First-principles data

r2SCAN+U predicts that Cs₄PuF₁₀ (cesium plutonium fluoride) (space group C2/m) has a net moment of 0.3 μB/atom.

r2SCAN gives Sc₆NiRu₂ intermetallic (space group Fmmm) a resistivity times mean free path along worst axis of 79.6 ×10⁻¹⁶ Ω m² and a spin polarisation of current of 55 %.

r2SCAN gives Ta₄VRu₅ intermetallic (space group P4/mmm) a colour CIELAB (L*) of 79, a colour CIELAB (a*) of -1, a colour CIELAB (b*) of -3 and a colour CIELAB (C*) of 3.

r2SCAN+rVV10 predicts that Eu3CdO (space group Pm-3m) has a net moment of 4.5 μB/atom.